Calculated properties

* Sr3CaRuN4 (P1): SevenNet-0 (machine-learned potential) (remark: doubtful: it relaxed to a cell whose proportions differ from the given one's by over 8%) formation energy -0.53 eV per atom
* Ta3Al5 (Cmmm): WC (remark: doubtful: it includes the strain energy of another functional's geometry) formation energy -0.22 eV per atom
* Ti6Nb3NiPd2 (Cmmm): r2SCAN+rVV10 formation energy -0.27 eV per atom
* BaBeGeO4 (Cm): PBEsol formation energy -2.47 eV per atom
* Hg3Zn3S4Te2 (Cm): optB88-vdW formation energy -0.49 eV per atom
* ordered ZnS0.4Te0.6 (Imm2): LDA (remark: doubtful: it includes the strain energy of another functional's geometry) formation energy -0.53 eV per atom
* CdHfZn4 (P6/mmm): rev-vdW-DF2 (remark: doubtful: it includes the strain energy of another functional's geometry) formation energy -0.15 eV per atom
* Hf2ZnNi3Al2 (P-4m2): r2SCAN formation energy -0.54 eV per atom
* AgTi2As3 (P-4m2): PBEsol formation energy -0.50 eV per atom
* In3GaPSb3 (Pm): optB88-vdW (remark: doubtful: it includes the strain energy of another functional's geometry) formation energy -0.09 eV per atom
* MoIr5 (Cmmm): PBEsol formation energy -0.21 eV per atom
* Mn2Ru4Al3In3 (I4/mmm): mBEEF (remark: doubtful: it includes the strain energy of another functional's geometry) formation energy -0.26 eV per atom
* CdBiO2I (I4mm): PBEsol formation energy -1.09 eV per atom
* Rb5NaC2O6F2 (Pm): PBEsol formation energy -1.98 eV per atom
* SrAgO2 (P4/mmm): RPA@r2SCAN formation energy -1.61 eV per atom
* YSc2AlN4 (Pmmm): LDA (remark: doubtful: it includes the strain energy of another functional's geometry) formation energy -2.01 eV per atom
* WPt5 (R32): PBEsol formation energy -0.18 eV per atom
* Co2PdSn4 (R-3m): MACE-MPA-0 (machine-learned potential) formation energy -0.16 eV per atom
* Ca3BN3 (P4/mmm): r2SCAN+SOC formation energy -1.27 eV per atom
* RbTlO (R3m): MACE-MPA-0 (machine-learned potential) formation energy -0.97 eV per atom
* WVRh6 (P-6m2): r2SCAN formation energy -0.36 eV per atom
* InSiO3 (P-31m): PBEsol formation energy -2.01 eV per atom
* Ta4Zr2C3 (P31m): LDA (remark: doubtful: it includes the strain energy of another functional's geometry) formation energy -0.61 eV per atom
* Y3Zn2Al (P4/mmm): r2SCAN+SOC formation energy -0.43 eV per atom
* IrPtGe4 (P4/mmm): SCAN (remark: doubtful: it includes the strain energy of another functional's geometry) formation energy -0.45 eV per atom
* Ca3MgC8 (Immm): AM05 (remark: doubtful: it includes the strain energy of another functional's geometry) formation energy 0.27 eV per atom
* MgCdZn2O4 (R3m): MACE-MPA-0 (machine-learned potential) formation energy -1.73 eV per atom
* α-germanium monotelluride (R3m): PET-MAD-S 1.6 (machine-learned potential) (remark: doubtful: it includes the strain energy of another functional's geometry) formation energy -0.03 eV per atom; vs measured: formation enthalpy -0.169 eV/atom (298 K)
* InGa2AlAs4 (P-42m): r2SCAN+D3(BJ) (remark: doubtful: it includes the strain energy of another functional's geometry) formation energy -0.45 eV per atom
* V4In3 (P6/mmm): MACE-MPA-0 (machine-learned potential) (remark: not the ground state) formation energy 0.50 eV per atom
* Ti2ZnGa5 (Cmmm): PBEsol formation energy -0.36 eV per atom
* ZrCu5Ga (P4/mmm): HSE06 (remark: doubtful: it relaxed to a cell whose proportions differ from the given one's by over 8%) formation energy 0.13 eV per atom